Calculated properties

## K2MgSnTe4 (space group I-42m)
r2SCAN+rVV10 results
density: 4.49 g/cm³
energy above competing phases: -25 meV/atom
cohesive energy: 3.04 eV/atom

## hexagonal barium titanium oxide (space group P6_3/mmc, No. 194)
DFT-r2SCAN results
density: 5.86 g/cm³
energy above competing phases: 8 meV/atom
cohesive energy: 6.44 eV/atom
lab value: density = 5.8 g/cm³ (hexagonal)

## Zr2Fe (space group I4/mcm)
DFT-r2SCAN results
density: 6.94 g/cm³
cohesive energy: 5.34 eV/atom
states at Fermi level: 1.247 per eV per atom

## Pb15CrTe16 (space group Im-3m, No. 229)
DFT-HSE06 results
density: 7.95 g/cm³
energy above competing phases: 27 meV/atom

## barium monoaluminate (space group P2_1/c, No. 14)
DFT-r2SCAN results
density: 4.09 g/cm³
energy above competing phases: 6 meV/atom
cohesive energy: 6.26 eV/atom
lab value: BaAl2O4 (P63): density = 3.99 g/cm³

## SmCoGa4 (space group Cmcm)
r2SCAN+rVV10 results
density: 7.98 g/cm³
energy above competing phases: 10 meV/atom
states at Fermi level: 0.32 per eV per atom

## NbS2ICl (space group P-1, No. 2)
r2SCAN+rVV10 results
density: 4.21 g/cm³
energy above competing phases: 7 meV/atom
cohesive energy: 4.13 eV/atom

## BaDy2O4 (space group Pnma)
DFT-r2SCAN results
density: 8.03 g/cm³
energy above competing phases: -26 meV/atom